Computed values

Compound  Symmetry  System  Theory  Remark  Result
α-cristobalite SiO₂(101) slab bearing 4.9 single silanols (≡Si-OH) per square nanometer of surface  -  band of the bend of OH bonded to Hf and Sn (mixed with the bend of OH bonded to Si; the higher in wavenumber of 2 such; one mode per cell) at the reacting site after the step Sn-O-H* + HfCl4 → Sn-O-HfCl3* + HCl (earlier: SnCl4 binds at O-H and loses Cl as HCl, then H2O replaces the grafted group's Cl with OH, releasing HCl (three times)), 1.6 nm² cell  rev-vdW-DF2  such values missed their lab check in r2SCAN+rVV10; the product may have lower forms  harmonic frequency ω 844 1/cm
hydroxylated monoclinic HfO₂(001) (bridging OH density 7.6 nm⁻²)  -  band of the bend of OH bonded to two Hf (the 3rd highest in wavenumber of 4 such; 2 modes per cell) at the reacting site before the step O-H* + (O)2HfCl2* → (O)3HfCl* + HCl (earlier: HfCl4 binds at O-H and loses Cl as HCl, then the grafted group loses Cl as HCl to another O-H; one surface proton had also moved), 1.1 nm² cell  r2SCAN+rVV10  such values missed their lab check in r2SCAN+rVV10  intensity-weighted mean harmonic frequency 715 1/cm
adsorbate-free (1̄11) face of monoclinic-phase ZrO₂  -  band of the Hf-O stretch of O bonded to Hf and two Zr (mixed with the skeletal bend at Zr bonded to seven O; one mode per cell) at the reacting site before the step HfCl3* → HfCl2* + Cl* (earlier: HfCl4 dissociates at its bond to Cl), 1.3 nm² cell  GGA-PBEsol  such values missed their lab check in r2SCAN+rVV10  harmonic frequency ω 662 1/cm
bare Mo(110) surface  -  band of the symmetric N-H stretch of NH2 bonded to Mo and N (one mode per cell) at the reacting site after the step N2H4 → NHNH2* + H* (N2H4 dissociates at a bond to H), 1.1 nm² cell  GGA-PBEsol  such values missed their lab check in r2SCAN+rVV10; the product may have lower forms  harmonic frequency ω 3252 1/cm
diamond (carbon)  -  C self-interstitial next to the C self-interstitial, charge 0, C1 symmetry, local vibrational mode: the highest of 5 found about its light atoms  PBEsol at r2SCAN's lattice  the defect has a further local mode, which wasn't calculated  harmonic frequency ω 1955 1/cm
zincblende SiGe  F4̄3m  Sb replacing Si next to an interstitial O atom, an ordered alloy, charge -1, Cs symmetry, local vibrational mode: the highest of 8, an asymmetric Si-O-Si stretch  RPBE at r2SCAN's lattice  -  ω_harm (64-site cell, 1 k-point) 600 1/cm
θ-aluminium oxide  C2/m  N replacing O next to Si replacing Al, charge 0, at a 4-fold site of O, Cs symmetry, local vibrational mode: the only one, shared by the defect's N and Si  PBEsol at r2SCAN's lattice  its lab check passed, but had no case like this  harmonic frequency ω 1015 1/cm
bare Ir(111) surface  -  band of the C-H stretch of CH bonded to two C and Ir (2 modes per cell) at the reacting site after the step Pt(MeCp)Me3 → Pt(MeCp)Me2* + Me*, 1.0 nm² cell  r2SCAN+rVV10  such values missed their lab check in r2SCAN+rVV10; other bonds also changed, which the equation doesn't show; the product may have lower forms  intensity-weighted mean harmonic frequency 3032 1/cm; anharmonic wavenumber estimated from a Morse potential 2896 1/cm; harmonic freq. (deuterated, H → D) 2231 1/cm
2H-tungsten(IV) sulfide  -  N replacing S, 2H polytype, at the measured lattice, charge 0, C3v symmetry, local vibrational mode: the 3rd highest of 3, mostly of atoms other than the defect's N, in a phonon gap  r²SCAN  its lab check passed, but had no case like this  harmonic frequency ω 198 1/cm
bare Ru(0001) surface  -  band of the skeletal bend at N bonded to two C and two Ru (mixed with the rock of CH3 bonded to N; the higher in wavenumber of 2 such; one mode per cell) at the reacting site before the step SiMe3* → SiMe2* + Me* (earlier: SiMe3(NMe2) dissociates at its bond to NMe2), 1.0 nm² cell  GGA-PBEsol  such values missed their lab check in r2SCAN+rVV10  harmonic frequency ω 497 1/cm
β-trisilicon tetranitride  -  Mg replacing Si next to antisite Si on the N sublattice, charge -1, C1 symmetry, local vibrational mode: the highest of 6, mostly of atoms other than the defect's Mg  r²SCAN  the structure may be metastable in r2SCAN  harmonic frequency ω 1265 1/cm; ν̃_harm (¹⁴N → ¹⁵N at an N 1.94 Å from the defect Mg) 1238 1/cm
diamond cubic Si  Fd-3m  B on Si's site next to interstitial Cr, charge 0, C3v symmetry, local vibrational mode: the only one found about its light atoms  PBEsol at r2SCAN's lattice  further local modes may be missing  ω_harm (64-site cell, 1 k-point) 672 1/cm
GaN (gallium mononitride)  -  As replacing N next to B replacing Ga, charge +2, C1 symmetry, local vibrational mode: the highest of 8  HSE06 at r2SCAN's lattice  -  harmonic frequency ω 950 1/cm
MgO (magnesium monoxide)  -  Ti replacing Mg next to an interstitial H atom, charge 0, C3v symmetry, local vibrational mode: the 2nd highest of 2, 2-fold degenerate  RPBE at r2SCAN's lattice  -  harmonic frequency ω 1555 1/cm
InGaZnO₄ (amorphous, surface OH: 6.9 nm⁻²)  -  band of the bend of OH bonded to Ga and In (the 4th highest in wavenumber of 4 such; 2 modes per cell) at the reacting site after the step O-H* + WF6 → O-WF5* + HF, 1.2 nm² cell  GGA-PBEsol  such values missed their lab check in r2SCAN+rVV10; one small patch, and a learned potential made the glass; the product may have lower forms  intensity-weighted mean harmonic frequency 476 1/cm
H/Ge(100)-(2×1) at 1 ML coverage (one H on each dimerized Ge)  -  band of the antisymmetric N-C stretch of CH3 bonded to N (one mode per cell) at the reacting site after the step Ge-H* + SiMe3(NMe2) → Ge-NMe2* + SiHMe3, 1.3 nm² cell  r2SCAN+rVV10  the product may have lower forms  harmonic frequency ω 1180 1/cm; harmonic freq. (deuterated, H → D) 1170 1/cm
AlN(101̄0) surface with each top-layer Al capped by one NH₂ and each top-layer N by one H  -  band of the symmetric N-H stretch of NH2 bonded to Hf (2 modes per cell) at the reacting site before the step N-H* + N-Hf(NH2)3* → (N)2Hf(NH2)2* + NH3 (earlier: HfCl4 binds at N-H and loses Cl as HCl, then NH3 replaces the grafted group's Cl with NH2, releasing HCl (three times)), 0.9 nm² cell  r2SCAN+rVV10  -  intensity-weighted mean harmonic frequency 3487 1/cm; anharmonic wavenumber estimated from a Morse potential 3330 1/cm; harmonic freq. (deuterated, H → D) 2523 1/cm
hydroxylated bixbyite-type Y₂O₃(111) (3.1 bridging OH nm⁻²)  -  band of the O-H stretch of OH bonded to three Y (one mode per cell) at the reacting site before the step O-H* + SiMe3(NMe2) → O-SiMe3* + HNMe2, 1.9 nm² cell  r2SCAN+rVV10  such values missed their lab check in r2SCAN+rVV10  harmonic frequency ω 3807 1/cm; anharmonic wavenumber estimated from a Morse potential 3619 1/cm; harmonic freq. (deuterated, H → D) 2771 1/cm
ZnTe  F-43m  Al on Zn's site next to N on Te's site, charge 0, C3v symmetry, local vibrational mode: the 3rd highest of 4 found about its light atoms  RPBE at r2SCAN's lattice  further local modes may be missing  ω_harm (64-site cell, 1 k-point) 294 1/cm